| compound | symmetry | case | functional | remark | result |
|---|---|---|---|---|---|
| α-Al$_2$O$_3$ | R$\bar{3}$c, No. 167 | substitutional calcium on the aluminum site adjacent to substitutional germanium on the aluminum site, charge +1, spin 1/2, about C1 symmetry, nucleus: O with 3 Al at 1.86 to 1.94 Å, 1 O at 2.12 Å and 1 Ca at 2.14 Å, 2.12 Å from the atom with the most spin | DD-PBE0 on HSE06 geometries | - | Fermi contact hyperfine coupling a$_{iso}$ of ¹⁷O -76.5 MHz; ¹⁷O anisotropic hfi parameter (A∥ − a)/2 -73.2 MHz; oxygen-17 quadrupole coupling constant (QCC) -6.82 MHz; Voronoi spin population of the atom 0.434 electrons |
| HfO2 | Pca21 | Mg on Hf's site next to Mg on Hf's site, charge -1, spin 1/2, about C1 symmetry, nucleus: O with 3 Hf at 2.12 to 2.21 Å and 1 Mg at 2.16 Å, 2.99 Å from the atom with the most spin | PBEsol on HSE06 geometries | this charge is never the stable one; the electron may be partly the host's own | Fermi contact hyperfine coupling a$_{iso}$ of ¹⁷O -4.39 MHz; ¹⁷O anisotropic hfi parameter (A∥ − a)/2 -6.51 MHz; oxygen-17 quadrupole coupling constant (QCC) 1.22 MHz; Voronoi spin population of the atom 0.040 electrons |
| baddeleyite (ZrO$_2$) | - | substitutional fluorine on the oxygen site adjacent to substitutional strontium on the zirconium site, charge 0, spin 1/2, on the O site with 3 Zr at a mean 2.09 Å, about C1 symmetry, nucleus: O with 2 Zr at 2.05 to 2.12 Å, 1 O at 2.09 Å and 1 Sr at 2.38 Å, with the most spin | r2SCAN on HSE06 geometries | this charge is never the stable one; in a test radical the isotropic part was over 25% off the all-electron value | Fermi contact hyperfine coupling a$_{iso}$ of ¹⁷O -83.2 MHz; ¹⁷O anisotropic hfi parameter (A∥ − a)/2 -86.0 MHz |
| alpha-quartz GeO2 | P3121 | Y on Ge's site next to a vacancy of O, charge 0, spin 1/2, about C1 symmetry, nucleus: O with 2 Ge at 1.77 to 1.78 Å and 1 Y at 2.90 Å, 1.78 Å from the atom with the most spin | DD-PBE0 on HSE06 geometries | this charge is never the stable one | Fermi contact hyperfine coupling a$_{iso}$ of ¹⁷O -44.4 MHz; ¹⁷O anisotropic hfi parameter (A∥ − a)/2 -17.2 MHz; oxygen-17 quadrupole coupling constant (QCC) -6.35 MHz; Voronoi spin population of the atom 0.095 electrons |
| monoclinic Ga$_2$O$_3$ | - | substitutional germanium on the gallium site adjacent to substitutional nitrogen on the oxygen site, charge +1, spin 1/2, on the Ga site with 4 O at a mean 1.84 Å and the O site with 3 Ga at a mean 1.87 Å, about C1 symmetry, nucleus: O with 3 Ga at 1.85 to 1.95 Å, 2.66 Å from the atom with the most spin | PBEsol on HSE06 geometries | - | Fermi contact hyperfine coupling a$_{iso}$ of ¹⁷O -18.7 MHz; ¹⁷O anisotropic hfi parameter (A∥ − a)/2 -16.9 MHz; oxygen-17 quadrupole coupling constant (QCC) 4.45 MHz; Voronoi spin population of the atom 0.103 electrons |